{"compound": "FeRh4Ge2 (iron rhodium germanide)", "space_group": "R-3m, rhombohedral", "method": "r2SCAN", "net spin moment [μ_B/atom]": 0.6}
{"compound": "neptunium(III) fluoride", "space_group": "P63/mmc, hexagonal", "method": "r2SCAN+U", "net spin moment [μ_B/atom]": 1.0}
{"compound": "intermetallic La8Co4Ag", "space_group": "C2/m, monoclinic", "method": "r2SCAN", "net spin moment [μ_B/atom]": 0.0}
{"compound": "Cu2AlBr6 (copper aluminum bromide)", "space_group": "Ibam, orthorhombic", "method": "r2SCAN+rVV10", "net spin moment [μ_B/atom]": 0.1}